At the HSE06 ΔSCF on r2SCAN+rVV10 geometries level, a Hf atom (in C16H41HfN4; bonded to 4 N, and to O of the surface) of reacted Hf(NEt2)4 (turned into C16H41HfN4 (with H from the slab, on O)) on hydroxylated monoclinic HfO2(-111), with 2.3 terminal OH and 2.3 bridging OH per nm² (coverage 0.57 per nm²) (remark: its lab check passed, but had no case like this; its calibration, in a metal, may not carry over; other products may be lower; less sure for a transition metal in a compound) shows a Hf 4f7/2 binding energy (referenced to the vacuum level of the adsorbate-free surface, calibrated to one measured line) of 20.07 eV.